DFT results

r2SCAN+rVV10 gives the reaction Si-H + CH3OH → Si-OCH3 + H2 of one molecule with one Si-H bond in amorphous hydrogenated silicon nitride (SiN:H) with 20 atomic percent hydrogen (simulation cell Si44N62H26) (at one 1.48 Å bond picked as typical, with the attacked Si bonded to 1 H and 3 N, and the leaving H to 1 Si, in the product) (remark: the glass is a bond-switching model) a distance of the molecule's oxygen atom from the attacked silicon atom of 1.66 angstrom.

r2SCAN+rVV10 gives the reaction Si-CH3 + H2O → Si-OH + CH4 of one molecule with one Si-CH3 bond in hydrogenated amorphous silicon carbonitride (SiCN:H) with 39% H (modelled as Si36N22C28H54) (at one 1.85 Å bond picked for a low product, with the attacked Si bonded to 2 N and 2 C, and the leaving C to 3 H and 1 Si at angles of 108°, 110° and 114° to the bond, in the product) (remark: the glass is a bond-switching model) a distance of the molecule's oxygen atom from the attacked silicon atom of 1.65 angstrom.

r2SCAN+rVV10 predicts that the reaction Si-H + H2O → Si-OH + H2 of one molecule with one Si-H bond in hydrogenated amorphous silicon-carbon alloy (a-SiC:H) with 42 at.% H (model composition Si40C44H60) (at one 1.49 Å bond picked for a low product, with the attacked Si bonded to 1 H and 3 C, and the leaving H to 1 Si, in the product) (remark: the glass is a bond-switching model) has a distance of the molecule's oxygen atom from the attacked silicon atom of 1.65 angstrom.

r2SCAN+rVV10 gives the reaction Si-F + H2O → Si-OH + HF of one molecule with one Si-F bond in amorphous silicon oxyfluoride (SiOF) whose F atomic fraction is 7% (represented by Si36F8O68) (at one 1.59 Å bond picked for a low transition state, with the attacked Si bonded to 1 F and 3 O, and the leaving F to 1 Si, in the product) (remark: the glass is a bond-switching model) a distance of the molecule's oxygen atom from the attacked silicon atom of 1.61 angstrom.